| compound | space group | functional | result |
|---|---|---|---|
| HfTi3Bi3 | R-3, rhombohedral | r²SCAN | 5d orbital population per Hf atom (occupied states) 3.1; mean energy of the filled hafnium 5d states measured from the Fermi level -2.13 eV; 3d orbital population per Ti atom (occupied states) 2.9; mean energy of the filled titanium 3d states measured from the Fermi level -1.46 eV; 6s orbital population per Bi atom (occupied states) 1.7; mean energy of the filled bismuth 6s states measured from the Fermi level -11.29 eV |
| CH6CaN2O10Re2 | P-1, triclinic | r2SCAN+rVV10 | heat of formation -1.4 eV per atom |
| Pd3Cu2Sn | Cmmm, orthorhombic | r²SCAN | ⟨V_Bader⟩(Pd) 16.5 Å³; ⟨V_Bader⟩(Cu) 11.7 Å³; ⟨V_Bader⟩(Sn) 15.2 Å³ |
| Cu3Mn4S8 | Cm | r²SCAN | C46 3.0 GPa |